DFT results

When the (010) face of hafnium titanate [P21212] (10.1 Å thick) is calculated with rev-vdW-DF2, the E_vac − E_VBM is 7.00 eV.

We ran HSE06@PBE on the (10-10) face of aluminum nitride (8.1 Å thick) and found that its E_vac − E_VBM is 6.54 eV. As measured, AlN (P63mc) has an ionisation energy of 9.5 eV (air-exposed epitaxial film, unchanged after sputter and anneal, synchrotron ARUPS).

We ran r²SCAN+rVV10 on the (11-20) face of Zn4SSe2Te [P3m1] (4.1 Å thick) and found that its E_vac − E_VBM is 6.22 eV.

When the (110) face of rock-salt scandium nitride (12.8 Å thick) is calculated with DFT (PBE), the E_vac − E_VBM is 3.33 eV.